| Crystal | Case | Theory | Distance from the C solute to the nearest Ni atom [Å] | Distance from the C solute to the nearest Al atom [Å] | Bader charge on the C solute atom [e] | Volume of the Voronoi polyhedron around the C solute [Å3] |
|---|---|---|---|---|---|---|
| C interstitial at the Σ9 (221)/[1$\bar{1}$0] symmetric tilt GB in CsCl-type NiAl | solute at its minimum-energy site, area per solute 0.74 nm² | r2SCAN | 1.91 | 1.99 | -2.35 | 9.1 |